Calculated properties

At the RPBE//r2SCAN+rVV10 level, the reaction OH(surface) + 1/2 F2(g) → F(surface) + 1/2 O2(g) + 1/2 H2(g) on F-substituted a-HfO2, 6.7 of the initial 6.7 OH per nm² exchanged for F (1.20 nm² surface cell) (remark: not checked against measurements; a rebuilt layer, which a real surface needn't reach; one patch of a glass that a learned potential made) shows an average reaction energy from zero to this coverage of -0.81 eV. According to r2SCAN+rVV10, the reaction O(surface) + 2 HCl(g) → 2 Cl(surface) + H2O(g) on originally bare rutile-type TiO2(110) slab with 7.8 O nm⁻² removed and 2 Cl added in place of each (1.15 nm² surface cell) (remark: not checked against measurements; a rebuilt layer, which a real surface needn't reach; sensitive to the slab's thickness) has an average reaction energy from zero to this coverage of -0.25 eV and an incremental reaction energy, averaged from 5.2 per nm² up to this coverage of 0.54 eV. At the rev-vdW-DF2//r2SCAN+rVV10 level, the reaction HBr(g) → Br(surface) + 1/2 H2(g) on initially bare Cu(110), after adsorbing 8.4 Br per nm² (0.72 nm² cell) (remark: r2SCAN+rVV10 missed its lab check) shows an average reaction energy from zero to this coverage of -1.33 eV. At the rev-vdW-DF2//r2SCAN+rVV10 level, the reaction HF(g) → F(surface) + 1/2 H2(g) on initially bare CoSi2(111), ending in a Si-Co-Si trilayer, after adsorbing 3.6 F per nm² (1.10 nm² surface cell) (remark: not checked against measurements) shows an average reaction energy from zero to this coverage of -1.11 eV. According to rev-vdW-DF2//r2SCAN+rVV10, the reaction HI(g) → I(surface) + 1/2 H2(g) on (010)-oriented NiSi (Pnma axes, b shortest) with 3.5 iodine atoms per square nanometer adsorbed on its previously bare surface (1.13 nm² surface cell) (remark: not checked against measurements; a rebuilt layer, which a real surface needn't reach; the starting surface has a lower form) has an average reaction energy from zero to this coverage of -1.53 eV. At the rev-vdW-DF2//r2SCAN+rVV10 level, the reaction O(g) → O(surface) on initially bare Ru(10-10), after adsorbing 13.1 O per nm² (0.92 nm² cell) (remark: r2SCAN+rVV10 missed its lab check; r2SCAN+rVV10's magnetism here may be an artefact) shows an average reaction energy from zero to this coverage of -5.47 eV. According to RPBE//r2SCAN+rVV10, the reaction 1/2 H2(g) → H(surface) on aluminum (110) surface, bare before adsorption, with 13.3 × 10¹⁴ H atoms/cm² adsorbed (0.90 nm² surface cell) (remark: r2SCAN+rVV10 missed its lab check; a rebuilt layer, which a real surface needn't reach) has an average reaction energy from zero to this coverage of 0.12 eV and an incremental reaction energy, averaged from 8.9 per nm² up to this coverage of 0.13 eV. According to RPBE//r2SCAN+rVV10, the reaction 1/2 Cl2(g) → Cl(surface) on Ir(111), with a quarter layer of O in fcc hollows (2×2), after adsorbing 15.7 Cl per nm² (1.02 nm² surface cell) (remark: r2SCAN+rVV10 missed its lab check; a rebuilt layer, which a real surface needn't reach) has an average reaction energy from zero to this coverage of -0.35 eV and an incremental reaction energy, averaged from 11.8 per nm² up to this coverage of 0.14 eV. According to HSE06//r2SCAN+rVV10, the reaction Br(g) → Br(surface) on bare buckled-dimer Si(100), p(2×2) cell, following bromine adsorption to 10.2 × 10¹⁴ cm⁻² (1.18 nm² surface cell) (remark: r2SCAN+rVV10 missed its lab check on metals; a rebuilt layer, which a real surface needn't reach) has an average reaction energy from zero to this coverage of -2.82 eV. According to r2SCAN+rVV10, the reaction 1/2 O2(g) → O(surface) on tungsten (110) surface, bare before adsorption, with 14.2 × 10¹⁴ O atoms/cm² adsorbed (0.85 nm² surface cell) (remark: this method missed its lab check) has an average reaction energy from zero to this coverage of -4.24 eV and an incremental reaction energy, averaged from 10.6 per nm² up to this coverage of -3.78 eV. At the (RPA+rSE)@PBEsol//r2SCAN+rVV10 level, the reaction O(surface) + 2 HF(g) → 2 F(surface) + H2O(g) on initially bare α-MoO3(010) with 1.5 × 10¹⁴ O atoms/cm² each replaced by 2 F (1.29 nm² surface cell) (remark: not checked against measurements; rSE may overbind here; the slab may be too thin) shows an average reaction energy from zero to this coverage of -0.41 eV. According to rev-vdW-DF2//r2SCAN+rVV10, the reaction H2O(g) → O(surface) + H2(g) on (2×1)-reconstructed Si0.5Ge0.5(100) surface with every dimer atom capped by a single H, after adsorbing 3.3 × 10¹⁴ O atoms/cm² (1.23 nm² surface cell) (remark: r2SCAN+rVV10 missed its lab check on metals; a rebuilt layer, which a real surface needn't reach; one random arrangement of the alloy) has an average reaction energy from zero to this coverage of -1.23 eV. According to HSE06//r2SCAN+rVV10, the reaction HF(g) → HF(surface, split or whole) on restructured a-Al2O3 with F after adsorption of 1.8 HF molecules per nm² (1.11 nm² surface cell) (remark: not checked against measurements; a rebuilt layer, which a real surface needn't reach; one patch of a glass that a learned potential made) has an average reaction energy from zero to this coverage of -1.35 eV and an incremental reaction energy, averaged from 0.9 per nm² up to this coverage of -1.14 eV. According to RPBE//r2SCAN+rVV10, the reaction Br(g) → Br(surface) on initially bare Ge(100), with buckled dimers (p(2×2)), after adsorbing 1.6 Br per nm² (1.28 nm² cell) (remark: r2SCAN+rVV10 missed its lab check on metals) has an average reaction energy from zero to this coverage of -2.67 eV. At the rev-vdW-DF2//r2SCAN+rVV10 level, the reaction O(surface) + F2(g) → 2 F(surface) + 1/2 O2(g) on alpha-cristobalite SiO2(101) initially bearing 4.9 × 10¹⁴ F/cm², with one O replaced by 2 F at each of 1.8 × 10¹⁴ sites/cm² (1.63 nm² surface cell) (remark: not checked against measurements) shows an average reaction energy from zero to this coverage of -3.64 eV. According to RPBE//r2SCAN+rVV10, the reaction HF(g) → HF(surface, split or whole) on AlN(10-10) slab with 4.3 HF per nm² adsorbed on its originally bare surface (0.93 nm² surface cell) (remark: not checked against measurements) has an average reaction energy from zero to this coverage of -3.23 eV and an incremental reaction energy, averaged from 3.2 per nm² up to this coverage of -3.32 eV. At the rev-vdW-DF2//r2SCAN+rVV10 level, the reaction HCl(g) → Cl(surface) + 1/2 H2(g) on molybdenum (100) surface, bare before adsorption, with 15.2 × 10¹⁴ Cl atoms/cm² adsorbed (0.79 nm² surface cell) (remark: r2SCAN+rVV10 missed its lab check; a rebuilt layer, which a real surface needn't reach; r2SCAN+rVV10's magnetism here may be an artefact) shows an average reaction energy from zero to this coverage of -1.30 eV. According to HSE06//r2SCAN+rVV10, the reaction HF(g) → HF(surface, split or whole) on hydroxylated MgO(111), with 13.1 bridging OH per nm², after adsorbing 2.2 HF per nm² (0.92 nm² cell) (remark: not checked against measurements; a rebuilt layer, which a real surface needn't reach) has an average reaction energy from zero to this coverage of -1.39 eV and an incremental reaction energy, averaged from 1.1 per nm² up to this coverage of -1.37 eV. According to r2SCAN+rVV10, the reaction 1/2 Cl2(g) → Cl(surface) on initially unpassivated NiAl(110) with chlorine adsorbed to an areal density of 13.0 atoms/nm² (0.92 nm² surface cell) (remark: this method missed its lab check; a rebuilt layer, which a real surface needn't reach) has an average reaction energy from zero to this coverage of -2.06 eV and an incremental reaction energy, averaged from 8.7 per nm² up to this coverage of -1.76 eV. At the RPBE//r2SCAN+rVV10 level, the reaction HI(g) → I(surface) + 1/2 H2(g) on platinum (111) surface, bare before adsorption, with 5.0 × 10¹⁴ I atoms/cm² adsorbed (0.80 nm² surface cell) (remark: r2SCAN+rVV10 missed its lab check; r2SCAN+rVV10's magnetism here may be an artefact) shows an average reaction energy from zero to this coverage of -0.90 eV. At the HSE06//r2SCAN+rVV10 level, the reaction O(surface) + 2 HCl(g) → 2 Cl(surface) + H2O(g) on initially bare wurtzite ZnO(10-10), after replacing 1.5 O per nm² by 2 Cl each (1.34 nm² cell) (remark: not checked against measurements) shows an average reaction energy from zero to this coverage of -2.25 eV and an incremental reaction energy, averaged from 0.7 per nm² up to this coverage of -2.22 eV. According to RPBE//r2SCAN+rVV10, the reaction 1/2 Cl2(g) → Cl(surface) on β-Si3N4(10-10) (clean starting surface, Cl(ads) surface density 13.6 nm⁻²) (1.32 nm² surface cell) (remark: not checked against measurements; a rebuilt layer, which a real surface needn't reach) has an average reaction energy from zero to this coverage of -0.60 eV and an incremental reaction energy, averaged from 9.1 per nm² up to this coverage of 0.50 eV. According to r2SCAN+rVV10, the reaction O(surface) + H2S(g) → S(surface) + H2O(g) on ZrO2(-111) (monoclinic, initially bare) after O → S substitution at 6.8 nm⁻² (1.33 nm² surface cell) (remark: not checked against measurements) has an average reaction energy from zero to this coverage of 0.24 eV and an incremental reaction energy, averaged from 5.3 per nm² up to this coverage of 0.75 eV. At the r2SCAN+rVV10 level, the reaction 1/2 Cl2(g) → Cl(surface) on initially bare RuAl(110), after adsorbing 12.0 Cl per nm² (1.00 nm² cell) (remark: this method missed its lab check; a rebuilt layer, which a real surface needn't reach; r2SCAN+rVV10's magnetism here may be an artefact) shows an average reaction energy from zero to this coverage of -2.14 eV and an incremental reaction energy, averaged from 8.0 per nm² up to this coverage of -1.45 eV.